DFT results

## hydroxylated hexagonal La2O3(0001), with 10.0 OH per nm², Al atom (in AlClHO; bonded to O and Cl, and to 2 O of the surface) of the adsorbed product of the step O-AlMeCl* + H2O → O-AlCl(OH)* + CH4 (earlier: AlMe2Cl monomer binds at O-H and loses Me as CH4), coverage 0.83 per nm²
r²SCAN ΔSCF on r²SCAN+rVV10 geometries results
remark: not checked against measurements; one of several forms of this termination; the surface is metastable, as it has a lower form; the product may have lower forms
Al 2p3/2 initial-state shift with respect to Al bound to 2 C and Cl in the gas-phase AlMe2Cl molecule: -1.95 eV

## TiN(111), with a full layer of NH in the places of the next N, Al atom (in C4H10AlO; bonded to O and C, and to 2 N of the surface) of the adsorbed product of the step N-H* + AlMe2(OiPr) → N-AlMe(OiPr)* + CH4, coverage 1.08 per nm²
r²SCAN ΔSCF on r²SCAN+rVV10 geometries results
remark: not checked against measurements; an idealized termination; the product may have lower forms
initial-state part of the Al 2p3/2 shift (relative to Al bonded to O and 2 C in gaseous AlMe2(OiPr), after adding the adsorbate-free surface's work function): -1.33 eV